DFT results

compound  symmetry  method  remark  result
BiMgIO6  P312  r²SCAN  -  energy above the ground-state hull 0.0 meV atom⁻¹; cohesive energy (E_coh) 3.74 eV atom⁻¹; ρ 6.49 g/cm³; formation energy E_f calculated with spin–orbit coupling (SOC) -1.187 eV atom⁻¹
L10 TiGa  -  r²SCAN  metallic, and in good metals electrons carry most of the heat  electronic part of the thermal conductivity at 300 K derived from the electrical resistivity via the W–F law 49 W/(m K); B/G 1.58; longitudinal speed of sound 6.11 km s⁻¹; transverse sound velocity 3.58 km s⁻¹; mean sound speed 3.97 km s⁻¹; θD 474 K; κL,min 1.2 W/(m K)
Mg6ZnCrO8  P4/mmm  HSE06  -  magnitude of the largest Cr magnetic moment within atomic spheres 3.20 μ_B
Na2LaPaSe4  P2/m  r2SCAN+rVV10  -  Pa–Se nearest-neighbor distance 2.93 Å; Na–Se nearest-neighbor distance 2.99 Å; La–Se nearest-neighbor distance 3.00 Å